DFT results

DFT-PBEsol run on YHfB4 (P6/mmm, no. 191), superlattice, 1/1 stacking finished: bulk modulus = 212 GPa
DFT-PBEsol run on MgGa2GeN4 (I-42m) finished: bulk modulus = 174 GPa
DFT-PBEsol run on W2GaC (R3m, no. 160) finished: bulk modulus = 217 GPa
PET-MAD-S 1.6+D3(BJ) (machine-learned potential) run on CsRbKSb (F-43m, no. 216) finished: bulk modulus = 15 GPa
DFT-r2SCAN run on MnCoIrSn (Pmmm) (remark: doubtful: it relaxed to a cell whose proportions differ from the given one's by over 8%) finished: bulk modulus = 171 GPa
PET-OMat-S (machine-learned potential) run on LiVTe2 (P6_3/mmc, no. 194) finished: bulk modulus = 41 GPa
DFT-PBEsol run on NaLaHf2O6 (R3) finished: bulk modulus = 146 GPa
PET-OMAD-S+D3(BJ) (machine-learned potential) run on ordered InAs0.2Sb0.8 (Imm2, no. 44) finished: bulk modulus = 49 GPa